DFT results

r²SCAN run on 4H-CSi (P6_3mc), complex of N in an interstitial position and N in an interstitial position, 4H polytype, charge 0, C1 symmetry, local vibrational mode: the 5th highest of 5 found about its light atoms, in a phonon gap (remark: its lab check passed, but had no case like this) finished: ¹⁴N → ¹⁵N isotope shift of the harmonic frequency with both defect N atoms substituted = -3.0 cm-1
r²SCAN run on baddeleyite-type HfO2, complex of substitutional Si on the Hf site and substitutional Sc on the Hf site, charge -1, C1 symmetry, local vibrational mode: the 2nd highest of 2, mainly a stretch of O-Si (remark: its lab check passed, but had no case like this; may lie within the host's longitudinal optical band) finished: ²⁸Si→³⁰Si isotope shift of the harmonic frequency for the defect's Si atom = -6.2 cm-1, Δω_harm (¹⁶O → ¹⁸O at an O site 1.67 Å from the defect Si) = -22.9 cm-1
r²SCAN run on diamond cubic Si (Fd-3m), Te on Si's site next to interstitial C, charge +2, C1 symmetry, local vibrational mode: the 2nd highest of 5 finished: ¹²C→¹³C isotope shift of the harmonic frequency for the defect's C atom = -19.6 cm-1
r²SCAN run on α-quartz O2Si, complex of H in an interstitial position and a Si vacancy, charge +1, C1 symmetry, local vibrational mode: the 3rd highest of 3 found about its light atoms, in a phonon gap (remark: its lab check passed, but had no case like this; further local modes may be missing; may depend on the cell's size and k-points) finished: H→D isotope shift of the defect's harmonic vibrational frequency = -18.5 cm-1, harmonic isotopic frequency ratio ω_H/ωD (D substituted for the H atom of the defect) = 1.019
r²SCAN run on β-N4Si3 (P6_3/m), complex of antisite Si on the N sublattice and substitutional Hf on the Si site, charge +4, Cs symmetry, local vibrational mode: the 2nd highest of 4 found about its light atoms, mostly of atoms other than the defect's Si, in a phonon gap (remark: its lab check passed, but had no case like this; further local modes may be missing) finished: ²⁸Si→³⁰Si isotope shift of the harmonic frequency for the defect's Si atom = -0.6 cm-1
r²SCAN run on α-Al2O3 (R-3c), complex of substitutional N on the O site and substitutional C on the O site, charge +3, C1 symmetry, local vibrational mode: the 2nd highest of 2, shared by the defect's C and N (remark: its lab check passed, but had no case like this; may lie within the host's longitudinal optical band) finished: harmonic ¹⁴N → ¹⁵N isotope shift for the defect N atom = -8.4 cm-1, ¹²C→¹³C isotope shift of the harmonic frequency for the defect's C atom = -11.5 cm-1, Δω_harm (¹⁶O → ¹⁸O at an O site 1.47 Å from the defect C) = -5.3 cm-1
r²SCAN run on HfO4Zr (Pc), N in an interstitial position, polar orthorhombic phase, Hf and Zr in alternate (001) planes, charge +3, C1 symmetry, local vibrational mode: the highest of 2 (remark: its lab check passed, but had no case like this) finished: harmonic ¹⁴N → ¹⁵N isotope shift for the defect N atom = -25.9 cm-1
r²SCAN run on wurtzite GaN (P6_3mc), antisite N on the Ga sublattice, charge +2, Cs symmetry, local vibrational mode: the 3rd highest of 7 finished: harmonic ¹⁴N → ¹⁵N isotope shift for the defect N atom = -4.3 cm-1
r²SCAN run on InGaZnO4 (P2/m), interstitial H next to interstitial O, Ga and Zn ordered in rows, charge -1, C1 but nearly Cs symmetry, local vibrational mode: the 2nd highest of 4 found about its light atoms, a bend or wag of H across its bond to O (remark: the defect has a further local mode, which wasn't calculated) finished: Δω_harm (¹⁶O → ¹⁸O at the defect O) = -5.9 cm-1, Δω_harm (¹⁶O → ¹⁸O, one O at 2.36 Å from the defect O) = -1.5 cm-1